According to ωB97M-V/SMD//B3LYP-D4, the first transition state in the aqueous cleavage of the Al-N bond of Al(NH2)2(NH3)-NHAl(NH2)2(NH3) (a cluster model of AlN) by HF (3 further explicit waters, etchant at 1 mol/L, a path on which the metal first binds the new group; at this point: Al-F forms) has an Al-N Wiberg bond order (bond to the leaving group) of 0.45, an IAO atomic charge at the Al centre of 1.39 e, an IAO atomic charge on the departing N atom of -1.00 e and a Wiberg bond order (WBO) of the forming aluminum–fluorine bond of 0.15.

According to ωB97M-V/SMD//B3LYP-D4, the TS3 structure for aqueous F⁻ cleavage of the Al-N bond of the AlN cluster model Al(NH$_{2}$)$_{2}$(NH$_{3}$)-NHAl(NH$_{2}$)$_{2}$(NH$_{3}$) (3 further explicit waters, etchant at 1 mol/L, a path on which the metal first binds the new group; at this point: Al-N breaks) has an Al-N Wiberg bond order (bond to the leaving group) of 0.08, an IAO atomic charge at the Al centre of 1.42 e and an IAO atomic charge on the departing N atom of -1.08 e.